Calculated properties

compound; space group; system; method; remark; result
ordered Hf0.5Zr0.5O2; Pc; V_{O}–V_{Zr} complex, on the O sublattice with 2 Hf and 1 Zr neighbours, average bond length 2.11 Å, total magnetization 1 μB for q = +1 and 0 μB for q = 0, in a metastable structure at q = 0; DD-r2SCAN; such values missed their lab check; "photon energy of vertical emission on electron capture at charge +1, if radiative 2.78 eV; vertical excitation energy from the defect level to the CBM, initial charge state 0 5.99 eV"
hydroxylated monoclinic ZrO2(-111) surface (4.5 bridging OH/nm²); -; "F atom (in C5HF6O2; bonded to C; one of 6 alike) of reacted hexafluoroacetylacetone (enol) (split into C5HF6O2 (on Zr) and H (on O)), adsorbed at a surface density of 0.75 × 10¹⁴ per cm²"; PBEsol ΔSCF on r2SCAN+rVV10 geometries; "not checked against measurements; other products may be lower"; F 1s binding energy shift with respect to F bonded to C in Hhfac vapor, average of 6 like atoms -1.25 eV
clean (-111)-oriented monoclinic HfO2 surface; -; "O atom (bonded to H and C, and to Hf of the surface; donating an H bond to O) of intact adsorbed CF3COOH, adsorbed at a surface density of 0.76 × 10¹⁴ per cm²"; r2SCAN+rVV10; "at best metastable, as a reacted form is lower; a bond of the surface opens"; "bond distance R(O–H) 1.00 Å; bond distance R(O–C) 1.47 Å; O–Hf bond length to the surface 2.24 Å; H-to-acceptor separation in the H bond donated to oxygen 1.81 Å; vertical position with respect to the top non-H surface atom prior to adsorption 0.7 Å"
pristine Al(110) after an uptake of 6.7 O atoms nm⁻²; -; recoil ejection of O from the surface, primary knock-on atom O in the topmost position, 2 O–Al bonds to the slab, directed along the normal toward vacuum, 0.90 nm² cell, 0 K; r2SCAN+rVV10 on r2SCAN geometries; the same calculation in r2SCAN missed its lab check on differences between elements' cohesive energies; single-point removal energy of neutral O with no geometry optimization 8.70 eV
β-Si3N4; P63/m; Mg on Si's site next to Mg on Si's site, in its lowest form at each charge; r2SCAN; "the pair may not be bound; not checked against measurements"; "(3-/2-) defect level above the top of the valence band 1.49 eV; pressure coefficient of the energy separation from the VBM up to the (-2/-3) level 27 meV/GPa; pressure coefficient of the depth of the (-2/-3) charge transition level below the conduction band edge -13 meV/GPa"
zinc-blende GaP; F-43m; O on P's site next to Si on Ga's site, charge -1, spin 1/2, about C1 symmetry, nucleus: Si with 1 O at 1.60 Å and 3 P at 2.26 to 2.36 Å, part of the defect, 3.74 Å from the atom with the most spin; PBEsol on HSE06 geometries; "this charge is never the stable one; rough, as it's sensitive to the k-mesh; the isotropic part lacks core polarization"; "²⁹Si Fermi contact term -17.3 MHz; ²⁹Si anisotropic HFCC A_aniso (A∥ = A_iso + 2A_aniso) -0.43 MHz"
slab model of the monoclinic Hf0.5Zr0.5O2 (111) surface (P21/c, free-standing, 6 cation layers); -; Hf and Zr in alternate planes, bare, doped with 1 Ti for Hf per 49 Å² cell, dopants in the second cation layer; LDA on r2SCAN+rVV10 geometries; the same calculation in r2SCAN+rVV10 missed its lab check; Ti segregation energy relative to the film centre (negative if favourable) -0.148 eV per Ti
CH2OH on C6H6/Mo(110) at a precoverage of 1.7 C6H6/nm²; -; periodic surface cell of 1.75 square nanometres; rev-vdW-DF2; "this method missed its lab check on clean surfaces; the clean surface's cell may differ in width"; coverage-induced change in adsorption energy from the clean surface (positive if weaker) 0.07 eV
hexagonal N1 V1; P-6m2; vacancy-mediated Os diffusion, substituting for V, as a complex with a vacant V site; PBEsol on r2SCAN geometries; not checked against measurements; solute–vacancy binding energy (positive = attractive) 0.58 eV
free-standing wz-GaN(0001) (bulk space group P6_3mc, thickness of 10 cation layers); -; 2×2 supercell, 1 N³⁻ per 35 Å² cell moved from the −P face to the +P face; r2SCAN+rVV10; not checked against measurements; "layer-averaged cation Bader charge (cation layer 7, numbered from the positive face of the polarisation) 1.62 e; layer-averaged cation Bader charge (cation layer 8, numbered from the positive face of the polarisation) 1.62 e; layer-averaged cation Bader charge (cation layer 9, numbered from the positive face of the polarisation) 1.62 e; layer-averaged cation Bader charge (cation layer 10, numbered from the positive face of the polarisation) 1.48 e"
CaMgSi2O6 in non-crystalline form; -; reaction Ca-O + NH3 → Ca-NH2 + H-O of one molecule with one Ca-O bond, attack at Ca in 7-fold O coordination, breaking a typical 2.41 Å bond to O, which has 1 Si and 3 Ca nearest neighbors and bond angles of 98°, 101° and 161° with that bond; transition-state theory on r2SCAN+rVV10; "not checked against measurements; a learned potential made the glass; other bonds change too; may be several orders of magnitude too high; the search is unsure in glasses with a metal; the attacked bond doesn't fully break; no tunnelling or back reaction"; log10(k/s⁻¹) at 25 °C, with the molecule already next to the bond -10.0
dissociation of adsorbed HCOOH into adsorbed COOH and H on Pt(111); -; -; rev-vdW-DF2; this method missed its lab check; "forward barrier E_a,fwd, referenced to the adsorbed reactant 0.68 eV; transition-state energy referenced to the vapor-phase reactant 0.07 eV"
short-circuited bottom SrRuO3(001) (SrO-terminated) / tetragonal P4mm PbTiO3(001) / top SrMoO3(001) (SrO-terminated) capacitor; -; 17 cation planes thick, ending in TiO2, cubic perovskite SrRuO3 and cubic perovskite SrMoO3 strained to fit the film, abrupt single-domain model, polarized away from the top interface, reached by spontaneous reversal from the opposite polarity; PBEsol on r2SCAN+rVV10 geometries; "not checked against measurements; carriers spilled into the film in r2SCAN+rVV10, so barriers and fields reflect a pinned band edge, not the interface"; electric field across the film thickness (negative when opposing the polarisation) -2.8 MV/cm
TiSi2O6 in non-crystalline form; -; reaction Si-O + H2O → Si-OH + H-O of one molecule with one Si-O bond, single Si–O bond (1.66 Å) selected for a low-lying transition state, with the Si under attack coordinated by 4 O and the leaving O coordinated by 1 Si + 1 Ti, angle to the bond 142°, product state; r2SCAN+rVV10; "a learned potential made the glass; other bonds change too"; "r(Si_attacked–O_leaving) 3.16 Å; distance of the molecule's oxygen atom from the attacked silicon atom 1.65 Å; internuclear distance r from the transferred H to the O of the attacking molecule 1.53 Å; distance of the transferred hydrogen atom from the leaving oxygen atom 1.01 Å"
Re_5 adsorbed on pristine β-Mo2N(001); -; putative global minimum, unreacted with the surface; r2SCAN+rVV10; "this method missed its lab check; rests on an intact structure that is metastable against reacting with the surface; the slab's magnetism may be an artefact"; "−E_form per atom of the adsorbed cluster, relative to isolated adatoms (positive = stable) 1.20 eV; reaction energy for cluster(N) → cluster(N−1) + isolated adatom, all adsorbed 2.37 eV; energy per atom relative to the bulk metal 1.64 eV; cohesive energy per atom of the adsorbed cluster, including its bonding to the surface, vs. free atoms (positive = bound) 6.32 eV; dissociation energy into adsorbed 3-atom and 2-atom clusters 3.34 eV"
bare (0001)-oriented rhenium surface; -; ordered monolayer of the thiol C4H10S (R-SH → RS* + ½ H2, R = butyl); rev-vdW-DF2; "not checked against measurements; a small difference, which magnifies errors"; "differential reaction energy per molecule from 3.81 to 4.36 molecules/nm² (negative = favorable) -2.4 eV; differential reaction energy per molecule from 4.36 to 5.08 molecules/nm² (negative = favorable) -1.8 eV"
gaseous TiCl4(NCMe); -; name: (acetonitrile)tetrachlorotitanium; CCSD(T)//ωB97X-D3(BJ); not checked against measurements; "vertical ionization energy 10.59 eV; adiabatic IP 9.59 eV"
Al-terminated θ-CuAl2(001)/O-terminated α-quartz SiO2(0001) coincidence interface with Co on the Cu site; -; substituting for Cu 2.1 Å from the interface plane, one solute atom per 1.08 nm², matched at 3:5 surface cells, rotated by 15°, SiO2 strained by 3.5% and -0.4%; r2SCAN; "not checked against measurements; an idealized interface, with no sites tried inside the SiO2; the partner has distorted"; solute segregation energy, referenced to a substitutional site in bulk CuAl2 (negative values favour segregation) 0.05 eV
single Sb atom adsorbed on Ni(100); -; -; transition-state theory on r2SCAN+rVV10 with RPBE's prefactor; this method missed its lab check on barriers; "k_hop per path along the easiest direction (T = 25 °C) 0.065 s⁻¹; k_hop per path along the easiest direction (T = 100 °C) 35 s⁻¹; k_hop per path along the easiest direction (T = 250 °C) 45000 s⁻¹; k_hop per path along the easiest direction (T = 400 °C) 2.4e+06 s⁻¹"
zincblende GaAs; F-43m; Ga_{As}–H_{i} complex, charge 0, spin 1/2, about Cs symmetry, nucleus: As with 4 Ga at 2.43 to 2.46 Å, 3.87 Å from the atom with the most spin; HSE06; "the isotropic part lacks core polarization; in a test radical the isotropic part was over 25% off the all-electron value"; "isotropic part of the ⁷⁵As hyperfine interaction 40.5 MHz; b(⁷⁵As) (anisotropic hf term, A∥ = a + 2b) 23.4 MHz"
TiSi2(001) (Strukturbericht C54, clean surface); -; "N atom (in C9H24N3Ti; bonded to 2 C and Ti; one of 2 alike) of reacted Ti(NEtMe)4 (split into C9H24N3Ti (on Si and Ti) and C3H8N (on Ti)), adsorbed at a surface density of 0.64 × 10¹⁴ per cm²"; PBEsol ΔSCF on r2SCAN+rVV10 geometries; "its lab check passed, but had no case like this; the thin slab distorts; the surface is metastable, as it has a lower form; other products may be lower"; N 1s BE (vs. E_F, one-point calibration to experiment) 398.02 eV
solid Ti(C13H19)2 (C13H19 has SMILES C=C(C)[CH-]C1=CCC2CC1C2(C)C); -; molecular crystal, space group P212121, 8 formula units per primitive cell; r2SCAN-D4//rev-vdW-DF2; the same calculation in rev-vdW-DF2 missed its lab check on differences between like compounds; "sublimation energy at 0 K without ZPE 116.8 kJ/mol; Δ_subH at 298 K (approximated by static Δ_subE − 2RT) 111.8 kJ/mol; ΔE_disp (D4 part of the static sublimation energy) 88.9 kJ/mol"
Ge(100)-(2×1), with one H on each dimer atom, after replacing 3.1 H per nm² by Cl; -; reaction H(surface) + HCl(g) → Cl(surface) + H2(g), 1.28 nm² cell; RPBE//r2SCAN+rVV10; r2SCAN+rVV10 missed its lab check on metals; "mean reaction energy between zero coverage and this coverage -0.53 eV; mean reaction energy between 1.6 nm⁻² and this coverage -0.48 eV"
wurtzite GaN with Zn on 8.33% of the cation sites and Sn on 8.33% of the cation sites; -; stress-free, one quasi-random Ga40Zn4Sn4N48 cell; HSE06 on r2SCAN+rVV10 geometries; this method missed its lab check; calculated band gap (counting any defect levels) 2.31 eV
Rh(cyclo[CCHCHCHCH]) adsorbed on Al/Rh-terminated RhAl(110) precovered with 3.0 Cl per nm²; -; periodic surface cell of 1.01 square nanometres; rev-vdW-DF2; -; "shortest interfacial Rh–Al bond, adsorbate Rh to surface Al 2.34 Å; shortest adsorbate-surface Rh-Rh bond length 2.73 Å; shortest interfacial C–Al bond, adsorbate C to surface Al 1.97 Å; shortest interfacial C–Rh bond, adsorbate C to surface Rh 2.29 Å; length of the longest C-C bond within the adsorbed species 1.47 Å; max. Rh-C bond length (adsorbate) 2.30 Å"
hexagonal La2O3; P-3m1; F on O's site next to a vacancy of O, charge -3, spin 1, on the O site with 6 La at a mean 2.73 Å and the O site with 4 La at a mean 2.39 Å, about C1 symmetry, nucleus: La with 5 O at 2.36 to 3.12 Å and 1 F at 2.94 Å, 3.84 Å from the atom with the most spin; DD-PBE0 on HSE06 geometries; the ground state is unsure; atomic spin population (Voronoi partitioning) 0.237 electrons
reaction SiH2I2* → SiH2I* + I* on Si-terminated PtSi(011) (axes b < a < c) precovered with 3.8 CH3 per nm²; -; periodic surface cell of 1.58 square nanometres; r2SCAN+rVV10//rev-vdW-DF2; not checked against measurements; energy change of the surface reaction, each species adsorbed on its own -1.83 eV
amorphous phase of In-Ga-Zn-O with 2:3:1 cation stoichiometry; -; "Ga atom (bonded to 5 O; 3.90 Å from the defect) at interstitial H (charge +1; as a hydroxyl; nearest metals Ga at 2.5 Å, In at 2.6 Å, Ga at 2.7 Å, In at 2.9 Å and Ga at 2.9 Å)"; r2SCAN; "such values missed their lab check; a learned potential made the glass"; "⁷¹Ga quadrupole coupling C_Q (eQV_zz/h) -9.8 MHz; asymmetry η_Q of the quadrupole coupling tensor 0.37"
rutile GeO2; -; Fe_{Ge}, charge -1, spin 5/2, about D2h symmetry, nucleus: Ge with 6 O at 1.83 to 1.92 Å, 3.44 Å from the atom with the most spin, mean of 4 alike; r2SCAN on HSE06 geometries; the isotropic part lacks core polarization; "isotropic ⁷³Ge hyperfine constant -0.97 MHz; b(⁷³Ge) (hyperfine tensor with A∥ = a + 2b) -0.10 MHz"
intermediate in the aqueous cleavage of the Si-O bond of Si(CH3)2-O in the ring Si(CH3)2O(SiH2O) (a cluster model of a low-k organosilicate) by water; -; "3 further explicit waters, in pure water, associative path; at this point: adduct"; B3LYP-D4/C-PCM; -; silicon–oxygen separation along the bond to the leaving group 1.850 Å
MgO; Fm-3m; Al on Mg's site next to N on O's site, charge +1, spin 1/2, about C2v symmetry, nucleus: O with 6 Mg at 2.09 to 2.11 Å, 3.06 Å from the atom with the most spin, mean of 4 alike; HSE06; -; "smallest-magnitude principal value of the ¹⁷O hyperfine tensor 0.95 MHz; ¹⁷O HFC principal value A_ii (second largest in magnitude) 0.97 MHz; ¹⁷O principal hyperfine coupling constant (largest in magnitude) -2.86 MHz; core correction A_1c to the ¹⁷O Fermi-contact hyperfine coupling 0.80 MHz"
amorphous oxide of Ga and Zn in the atomic ratio 5:1; -; "O atom (of a hydroxyl; neighbours Ga at 1.90 Å (which has 4 O), Ga at 2.04 Å (5 O); H at 0.982 Å; 0.98 Å from the defect) at interstitial H (charge +1; as a hydroxyl; nearest metals Ga at 2.3 Å, Ga at 2.4 Å, Ga at 2.6 Å, Zn at 2.6 Å and Ga at 3.1 Å), broadening = 1 eV, energy calibrated to expt. ZnO peak"; r2SCAN with a full core hole; "not checked against measurements; a learned potential made the glass"; "O K-edge absorption cross section at the 1st of 2 peaks 1.73 Mb; O K-edge XAS peak cross-section (peak 2 of 2) 0.47 Mb"